Within GGA-PBEsol, the Σ3 (112)[1-10] symmetric tilt CSL boundary in CsCl-type IrAl with Al substituted by Ru (one impurity atom per 0.88 nm²) (remark: not checked against measurements) is found to have a ΔE_seg for the lowest-energy segregation site, bulk IrAl substitutional reference (negative = attractive) of -1.15 eV.